First-principles data

Crystal; Symmetry; System; Method; Result
Hg₂SSeTe₂Zn₂; Fmm2, orthorhombic; -; AM05; volume 27.6 Å³/atom
AgLa₂PtZn₄; Amm2, orthorhombic; -; r2SCAN; volume 20.2 Å³/atom
ordered LaCl₁.₅I₁.₅; P6̄, hexagonal; -; r2SCAN; elastic Debye temperature 184.6 K
As₅BGa₄; I4̄m2, tetragonal; with the lattice vectors of Ga₄BP₅; HSE06; calculated band gap 1.01 eV